Calculated properties

crystal	space group	system	functional	remark	result
gaseous SiH(NsBu2)	-	name: (di-sec-butylamido)hydridosilicon	binary-encounter-Bethe (BEB) theory on Hartree-Fock orbitals with an ωB97M-V threshold	this method missed its lab check	σ$_{max}$ (total electron-impact ionization) 26.5 Å²
activated complex in the gas-phase protolytic reaction between WCl$_{5}$ and HBr that yields WBrCl$_{4}$ and HCl	-	on the doublet potential energy surface	ωB97X-D3(BJ)	-	breaking tungsten–chlorine bond distance 2.49 Å; MBO(W–Cl) for the breaking bond 0.64; breaking hydrogen–bromine bond distance 1.65 Å; MBO(H–Br) for the breaking bond 0.54; d(W–Br) of the forming bond 2.68 Å; MBO of the forming W–Br bond 0.56
reactant adduct of the vapor-phase abstraction step HfF$_{4}$ + GeH$_{3}$ → HfF$_{3}$ + GeH$_{3}$F	-	calculated as a doublet	ωB97X-D3(BJ)	-	entropy difference ΔS vs. free reactants (298 K, 1 bar) -119.2 J/(mol K); hafnium–germanium interatomic distance for the additional bond joining the reactants 3.18 Å; order of the additional hafnium-germanium bond between the two reacting species from Mayer analysis 0.20; Hirshfeld group charge Q of the atoms originating from the first reactant -0.17 e; summed atomic spin populations Σρ_spin of the reactant 1 fragment 0.24
a free-standing (100) film of 6 cation layers cut from cubic (Fm-3m) HfO2	-	with 1 H2O taken up on each face per 25 Å² cell	r2SCAN+rVV10	not checked against measurements; the film left that phase as it relaxed, and what it became depends on the search	surface excess stress per side of the slab, parallel to the 5.04 Å cell axis (negative if compressive) -0.04 N/m; half the slab's total excess 2D stress perpendicular to the 5.04 Å lattice vector (tensile positive) 0.71 N/m; unsigned excess shear stress τ per film face along the cell's 5.04 Å side 2.29 N/m
cubic ZnS (F-43m) with Br/(Br+S) = 1.56% (4.0×10²⁰ cm⁻³)	-	neutral dopants in a periodic supercell, undoped r2SCAN lattice parameters	r²SCAN	not checked against measurements	change in Fermi level penetration into the conduction band caused by the spin–orbit interaction (undoped host, rigid-band model, matched electron concentration) 0.000 eV
CH$_{3}$CH$_{2}$CH/Rh(100)	-	-	RPBE//rev-vdW-DF2	the same calculation in rev-vdW-DF2 missed its lab check	formation energy w.r.t. CH$_{4}$(g) + H$_{2}$(g) 2.66 eV
amorphous In-Ga mixed oxide with a molar In-to-Ga ratio of 3:1	-	O atom (bonded to 1 In and 2 Ga; 2.91 Å from the defect) at an O vacancy with one H 2.3 Å away (charge -1; as H on metal; the missing O was bonded to 4 In; the metals nearest to the vacant site are Ga at 1.6 Å, In at 2.2 Å, In at 2.3 Å, In at 2.6 Å and In at 3.7 Å)	HSE06 on r2SCAN geometries	such values missed their lab check; a learned potential made the glass; it may ionize in a larger cell; metals trap two of the electrons, and in HSE06 such forms are almost never as stable as charge +1	electric quadrupole coupling constant C_Q of the O-17 nucleus 4.91 MHz
wurtzite gallium mononitride	P6$_{3}$mc, No. 186	(F$_\text{i}$ + Mn$_\text{Ga}$) complex, charge -1, spin 2, about Cs symmetry, nucleus: Mn with 1 F at 1.82 Å and 4 N at 1.95 to 2.08 Å, part of the defect and with the most spin	r2SCAN on HSE06 geometries	transition-metal guests' couplings missed their lab check; the orbital term is left out, and may be large	⁵⁵Mn isotropic hyperfine coupling constant -76.4 MHz; dipolar part T of the ⁵⁵Mn hyperfine interaction (A∥ = a$_{iso}$ + 2T) -29.4 MHz
[Ce(C$_{2}$H$_{4}$NO$_{2}$)$_{2}$(OH)(H$_{2}$O)$_{3}$] (solvent: water)	-	dodecahedral, doublet, ligand bound by 2 amine N and 2 carboxyl O; ligand, in any protonation state: glycinate	B3LYP-D4/C-PCM with 12 explicit outer waters	-	average distance from cerium to the coordinated carboxyl oxygen 2.517 Å; mean cerium–amine nitrogen bond length 2.689 Å; average Ce–OH bond length 2.365 Å; mean Ce–O(H2O) bond length 2.650 Å; n$_{HB}$ donated to outer-shell waters 8; no. of H-bonds accepted from outer H₂O 8
amorphous In-Ga-Zn-O (In:Ga:Zn = 3:2:1)	-	O atom (bonded to 2 In and 1 Ga; 3.67 Å from the defect) at an O vacancy (charge 0; the missing O was bonded to 2 In and 1 Ga; nearest metals In at 1.5 Å, In at 1.8 Å, Ga at 2.2 Å, In at 3.6 Å and Ga at 3.7 Å)	LAK on r2SCAN geometries	such values missed their lab check; a learned potential made the glass; the structure isn't a minimum in HSE06; the sign means little, as η is near 1	electric quadrupole coupling constant C_Q of the O-17 nucleus 2.99 MHz
amorphous In-Ga mixed oxide with a molar In-to-Ga ratio of 2:1	-	O atom (bonded to 1 In and 2 Ga; 3.90 Å from the defect) at interstitial H (charge +1; as a hydroxyl; nearest metals In at 2.6 Å, In at 2.8 Å, In at 2.8 Å, Ga at 3.3 Å and In at 3.6 Å)	LAK on r2SCAN geometries	such values missed their lab check; a learned potential made the glass	electric quadrupole coupling constant C_Q of the O-17 nucleus 2.23 MHz
gas-phase dissociative electron attachment e⁻ + CoH(iPr-amd) → CoH + iPr-amd⁻	-	iPr-amd: N,N'-diisopropylacetamidinato	r2SCAN-D4//ωB97X-D3(BJ)	not checked against measurements	0 K thermochemical threshold energy 1.67 eV
vitreous GeS$_{2}$	-	reaction S-S + CH3OH → S-OCH3 + H-S of one molecule with one S-S bond, single bond picked as typical, 2.05 Å, attacked S with S/Ge neighbour counts 1/1, leaving S with S/Ge counts 1/1, angle 101° to the bond	PBE0-D3(BJ) on r2SCAN+rVV10 geometries	barely checked against measurements; a learned potential made the glass; probably about 0.2 eV too low, to judge by coupled cluster on molecules; the highest of 2 saddles	ΔE‡ (relative to the separated gas molecule and glass) 2.73 eV; activation energy relative to the molecule's lowest-energy state next to the bond 3.00 eV
the aqueous oxidation of the Si-Si bond of SiF-Si at a corner of a ten-atom cage cut from silicon and capped with H, as on a (111) face (a cluster model of silicon) by H2SO5	-	3 further explicit waters, etchant at 1 mol/L, its parts already together, one-step oxidation	ωB97M-V/SMD//B3LYP-D4	this method missed its lab check	complexation free energy at 25 °C (reactant complex minus separated reactants) 26.5 kJ/mol; G$_{TS}$ − G$_{reactants}$ (separated reactants) for making 2 Si-O bonds, breaking Si-Si and O-O and transferring 2 H, at 25 °C 113.0 kJ/mol; G$_{rel}$ of the product complex (25 °C, reference: infinitely separated reactants) -475.9 kJ/mol
Mg,Ta co-doped antipolar orthorhombic Pbca HfO$_{2}$ with 6.25% Mg and 12.5% Ta on the cation sites	-	zero pressure, one Hf$_{26}$Ta$_{4}$Mg$_{2}$O$_{64}$ SQS	GGA-PBEsol	not checked against measurements	shortest pseudocubic lattice parameter 4.969 Å; middle pseudocubic lattice parameter 5.030 Å; largest pseudocubic lattice parameter 5.197 Å
reaction Cu(P(CH3)3)(Cp)* → Cu(cyclo[CCHCHCHCH])(P(CH3)3)* + H* on Al/Cu-terminated η2-CuAl(001) (axes b < c < a)	-	-	harmonic transition-state theory on rev-vdW-DF2	this method missed its lab check on barriers	log10(k$_{1}$/s⁻¹), forward step, T = 200 °C 3.3; log10(k$_{1}$/s⁻¹), forward step, T = 300 °C 5.0; log10(k$_{1}$/s⁻¹), forward step, T = 400 °C 6.3; log10 of the reverse reaction rate per site in s⁻¹ at unit coverages and 300 °C 0.0; log10 of the reaction probability per gas-surface collision at 300 °C 0.0
HBr attack on an In(OH)$_{2}$(H$_{2}$O)-NH$_{2}$ cluster representing InN with In–N bond rupture in aqueous medium	-	3 more waters included explicitly, 1 mol dm⁻³ etchant with its components already associated, metal first takes up the new ligand	LC-ωPBE-D3(BJ)/SMD//B3LYP-D4	this method missed its lab check; the change with temperature is unreliable; the metal has fewer neighbors than in many solids, so may react far more easily than its film; the metal may hold too few waters; ωB97M-V's barriers on metals are below measured ones	log10 of the Eyring rate constant per bond (s⁻¹) at 80 °C and 1 M preassociated etchant 5.6
orthorhombic Hf$_{0.5}$Zr$_{0.5}$O$_{2}$(100)/amorphous Al$_{2}$O$_{3}$ stack	-	interstitial O (charge 0; 4.1 Å into the amorphous Al2O3 from the interface; nearest its centre are O at 0.0 Å, O at 1.4 Å and Al at 1.8 Å) in a stack	PBEsol on HSE06 geometries	atoms' shifts narrowly missed their lab check; one small model of the interface; the alloy is an ordered stand-in; a lower structure may be missing	defect-induced ΔE$_{B}$(O 1s) (initial state, one atom 3.1 Å from the defect center, lower of 2 distinct values there) -0.05 eV; initial-state ΔBE(O 1s) due to the defect (single atom, higher ΔBE of 2 site types 3.1 Å from defect center) 0.30 eV; change in initial-state Al 2p binding energy caused by the defect at one atom 3.1 Å from its centre 0.17 eV; change in initial-state Al 2p binding energy caused by the defect at one atom 3.2 Å from its centre 0.11 eV
ligand-exchange pathway from RuHF$_{4}$ + BH$_{3}$ to RuH$_{2}$F$_{3}$ + BH$_{2}$F in the gas phase	-	-	transition-state theory with Eckart tunneling on ωB97M-V//ωB97X-D3(BJ) (ωB97X-V for some structures)	not checked against measurements; in ωB97M-V at 300 °C it's limited by collisions, so only an upper bound; a lower saddle may exist; needs a change of spin, so may be far slower; overstated, as the saddle lies below the reactants; a path in another spin may be far faster	log10 of the reaction probability per collision at 100 °C, quartet path, high-pressure limit 0.0; log10 of the reaction probability per collision at 200 °C, quartet path, high-pressure limit 0.0; log10 of the reaction probability per collision at 300 °C, quartet path, high-pressure limit -0.2; log10 of the reaction probability per collision at 400 °C, quartet path, high-pressure limit -0.4
amorphous In-Ga-Zn-O (In:Ga:Zn = 2:1:2)	-	Zn atom (bonded to 4 O; 2.39 Å from the defect) at an O vacancy holding two H (charge +2; as one H on metal and a hydroxyl; the missing O was bonded to 1 In, 1 Ga and 1 Zn; nearest metals Ga at 1.7 Å, In at 2.3 Å, Zn at 2.4 Å, In at 3.3 Å and Zn at 3.4 Å)	r²SCAN	not checked against measurements; a learned potential made the glass; without the cell's charged background, about 0.2 eV higher per unit of positive charge; with the core hole its sign may differ	Zn 1s binding energy shift in the initial-state approximation, relative to the Zn mean in the pristine film -0.22 eV; change in the atom's initial-state Zn 1s binding energy on introducing the defect -0.11 eV
C$_{2}$H$_{2}$ adsorbed on Al/Cu-terminated θ-CuAl$_{2}$(101)	-	-	rev-vdW-DF2	this method missed its lab check	adsorption energy E$_{ads}$ (negative = bound) -2.01 eV; formation energy w.r.t. CH$_{4}$(g) + H$_{2}$(g) 2.49 eV
O-vacancy center plus extra Cl in the near-interface region of the HfSiO$_{4}$/Si(001) structure	-	0.4 Å from the upper (001) face of Si, interface 1, into amorphous HfSiO$_{4}$	r²SCAN	one site in one model; shallow levels aren't counted	Fermi-level-independent charge state within the band gap of Si 1 e
layered hexagonal (held flat) Al0.75Sc0.25N with Mg on 8.33% of the cation sites and Hf on 8.33% of the cation sites	-	stress-free, one quasi-random Al28Sc12Hf4Mg4N48 cell	GGA-PBEsol	not checked against measurements	total energy relative to the wurtzite structure 17.3 meV per formula unit
rutile GeO2 (P42/mnm) with F on 3.12% of the O sites (2.2×10²¹ cm⁻³)	-	periodic array of neutral dopants, at the undoped r2SCAN lattice, no spin-orbit coupling	TASK on r2SCAN geometries	the same calculation in HSE06 missed its lab check	optical effective mass along the c axis (undoped host, rigid bands, same electron concentration) 0.505 m_e; conductivity effective mass perpendicular to c (pristine host, rigid-band model, same electron density) 0.595 m_e